Pb₃Sn₂Se₄S in Cm by LDA => energy of mixing from Pb3Sn2S5 and Pb3Sn2Se5 in the C2/m structure 3.789 meV/atom